First-principles data

PET-OMAD-S+D3(BJ) (machine-learned potential) gives Al2Se2Te [I41md, #109] a Voigt–Reuss–Hill shear modulus of 18.67 GPa, a Hill-averaged Young's modulus of 45.36 GPa, a second-order elastic constant C11 of 61.21 GPa, a second-order elastic constant C12 of 6.81 GPa, a second-order elastic constant C13 of 16.79 GPa and a second-order elastic constant C33 of 37.62 GPa.

PET-OMAD-S (machine-learned potential) gives Sc3Ru2Ir [P4/mmm] a Voigt–Reuss–Hill shear modulus of 60.82 GPa, a Hill-averaged Young's modulus of 160.5 GPa, a second-order elastic constant C11 of 247.5 GPa, a second-order elastic constant C12 of 100.6 GPa, a second-order elastic constant C13 of 95.79 GPa and a second-order elastic constant C33 of 255.5 GPa.

PET-OMat-S (machine-learned potential) predicts that Nb8Mn intermetallic [I4/mmm, #139] has a Voigt–Reuss–Hill shear modulus of 21.50 GPa, a Hill-averaged Young's modulus of 62.01 GPa, a second-order elastic constant C11 of 246.8 GPa, a second-order elastic constant C12 of 135.8 GPa, a second-order elastic constant C13 of 142.0 GPa and a second-order elastic constant C33 of 265.5 GPa.

PET-OMat-S (machine-learned potential) predicts that ordered Al0.25Ga0.75P0.25As0.5Sb0.25 [P1, #1] has a Voigt–Reuss–Hill shear modulus of 38.08 GPa, a Hill-averaged Young's modulus of 94.18 GPa, a frequency of the highest optical mode at Γ in the computed cell of 380.4 cm^-1, an enthalpy of mixing ΔH_mix from the I-4 end members Ga4PAs2Sb and Al4PAs2Sb of 0.601 meV/atom, a polycrystalline Poisson's ratio ν (Hill average) of 0.236 and an empirical-model Hv of 5.751 GPa.

DFT-PBEsol predicts that ZnAlPS [Cm, #8] has a Voigt–Reuss–Hill shear modulus of 40.43 GPa, a Hill-averaged Young's modulus of 104.1 GPa, a polycrystalline Poisson's ratio ν (Hill average) of 0.287, a speed of sound (longitudinal, polycrystalline) of 6.450 km s⁻¹, a transverse acoustic velocity vT in polycrystalline form of 3.525 km s⁻¹ and a θD^el of 432.4 K.

PET-MAD-S 1.6 (machine-learned potential) gives HfTi5V2N4 [Pm] a Voigt–Reuss–Hill shear modulus of 110.7 GPa, a Hill-averaged Young's modulus of 278.1 GPa and a polycrystalline Poisson's ratio ν (Hill average) of 0.256.

PET-MAD-S 1.6 (machine-learned potential) predicts that Cd2SPo [I-42d, #122] has a Voigt–Reuss–Hill shear modulus of 13.48 GPa, a Hill-averaged Young's modulus of 36.81 GPa, a second-order elastic constant C11 of 56.50 GPa, a second-order elastic constant C12 of 39.96 GPa, a second-order elastic constant C13 of 40.43 GPa and a second-order elastic constant C33 of 55.12 GPa.

EAM (force field) predicts that Ta5TiFe2 [P-4m2] has a Voigt–Reuss–Hill shear modulus of 49.96 GPa, a Hill-averaged Young's modulus of 135.7 GPa, a frequency of the highest optical mode at Γ in the computed cell of 372.6 cm^-1, an enthalpy of mixing ΔH_mix from the Pm-3n end members Ta3Fe and Ti3Fe of 42.9 meV/atom, a polycrystalline Poisson's ratio ν (Hill average) of 0.358 and a speed of sound (longitudinal, polycrystalline) of 4.115 km s⁻¹.